Computed values

* AuAlS2 (P4_2/m): WC hole conductivity effective mass (directional harmonic mean) 0.926 m_e
* ordered Cs0.5Rb0.5AgS0.5Se0.5 (Pm): HSE06 (remark: doubtful: two programs disagree under PBEsol) hole conductivity effective mass (directional harmonic mean) 1.420 m_e